crystal & method & remark & BDE_298 [kJ mol⁻¹] \\
\hline
gas-phase reaction MgCp(SH) → MgCp + SH & r2SCAN-D4//PBE0-D3(BJ) & not checked against measurements & 346.0 \\